## beta-indium(II) selenide, S on the Se site, 1 in 16
LDA results
remark: doubtful: it includes the strain energy of another functional's geometry
ΔE$_{sub}$: -0.3 eV

## TaSiC2 (space group R3m), P substituting for C (next to 3 Si and 1 Ta), 1 in 14
PBE results
ΔE$_{sub}$: -0.4 eV

## La$_2$Mg$_{17}$ (space group R-3m, #166), Lu on the La site, 1 in 4
r2SCAN results
ΔE$_{sub}$: 1.2 eV

## sillimanite (Al2SiO5) (space group Pnma), In substituting for Al (4-fold site), 1 in 8
PBEsol results
remark: doubtful
ΔE$_{sub}$: 4.8 eV

## MoNbSe$_8$W$_2$ (space group P-6m2, #187), P on the Se site (site 3 of 4), 1 in 24
PBE+D3(BJ) results
ΔE$_{sub}$: 1.2 eV

## CdMg$_3$O$_6$Zn$_2$ (space group P3m1, #156), N on the O site (site 4 of 6), 1 in 18
PBE results
ΔE$_{sub}$: 4.4 eV

## ordered W$_{0.5}$Mo$_{0.5}$S$_{0.25}$Se$_{1.75}$ (space group Cm, #8), I on the Se site (site 7 of 7), 1 in 14
PET-OMat-S+D3(BJ) (machine-learned potential) results
ΔE$_{sub}$: 1.0 eV

## Li2AgSn (space group F-43m), Mg substituting for Ag, 1 in 8
PW91 results
remark: doubtful: it includes the strain energy of another functional's geometry
ΔE$_{sub}$: 0.0 eV

## fluorite-type PtGa2 (space group Fm-3m), Au substituting for Pt, 1 in 8
MACE-MPA-0 (machine-learned potential) results
ΔE$_{sub}$: 1.0 eV

## C, B substituting for C in a sheet, 1 in 54
PBE results
remark: doubtful
ΔE$_{sub}$: 0.6 eV

## ordered W$_{0.5}$Mo$_{0.5}$N (space group P6$_3$/mmc, #194), Sb on the W site, 1 in 8
PBE results
remark: doubtful: it includes the strain energy of another functional's geometry
ΔE$_{sub}$: 5.1 eV

## CuGa$_3$La (space group I4mm, #107), Co on the Cu site, 1 in 5
PBEsol results
remark: doubtful
ΔE$_{sub}$: 0.2 eV

## clausthalite (lead monoselenide), Bi on the Pb site, 1 in 16
r²SCAN+rVV10 results
remark: doubtful: it includes the strain energy of another functional's geometry
ΔE$_{sub}$: 1.2 eV

## ordered GaP$_{0.25}$As$_{0.75}$ (space group P3m1, #156), Al on the Ga site (site 3 of 4), 1 in 16
MACE-MPA-0+D3(BJ) (machine-learned potential) results
ΔE$_{sub}$: -0.2 eV

## CdZnO2 (space group P3m1), Bi substituting for Cd, 1 in 9
PET-OMat-S (machine-learned potential) results
ΔE$_{sub}$: 0.4 eV

## Pb$_3$S$_2$Se$_2$Sr (space group R-3m, #166), Ba on the Sr site, 1 in 4
r2SCAN results
remark: doubtful: it includes the strain energy of another functional's geometry
ΔE$_{sub}$: 0.3 eV

## tungsten digermanide (space group Immm, #71), Ti on the W site, under +0.8% of biaxial strain in the (100) plane, 1 in 9
r2SCAN results
remark: doubtful: it includes the strain energy of another functional's geometry
ΔE$_{sub}$: -1.5 eV

## ordered ZnSn$_{0.5}$Ge$_{0.5}$N$_2$ (space group Pc, #7), Ga on the Ge site, 1 in 4
PBE results
ΔE$_{sub}$: 1.1 eV

## ordered Mg$_{0.5}$Hg$_{0.5}$S (space group P-4m2, #115), Au on the Hg site, 1 in 8
PBE results
ΔE$_{sub}$: 1.4 eV

## ordered Ga$_{1.5}$Al$_{0.5}$NP (space group P3m1, #156), O on the N site (next to 3 Al and 1 Ga), 1 in 8
MACE-MPA-0 (machine-learned potential) results
ΔE$_{sub}$: -2.1 eV

## Cd$_2$O$_8$SSe (space group Pm, #6), Ag on the Cd site (site 2 of 2), 1 in 4
PBEsol results
remark: doubtful: it includes the strain energy of another functional's geometry
ΔE$_{sub}$: 3.0 eV

## manganous sulfide (space group R-3m, #166), Se on the S site, 1 in 14
RPBE results
remark: doubtful: it includes the strain energy of another functional's geometry
ΔE$_{sub}$: 0.4 eV

## HfTa4C5 (space group R-3m), Ti substituting for Hf, 1 in 4
PET-OMAD-S (machine-learned potential) results
ΔE$_{sub}$: 0.2 eV

## cubic SrF2 (space group Fm-3m), Ag substituting for Sr, 1 in 8
r2SCAN results
ΔE$_{sub}$: 9.4 eV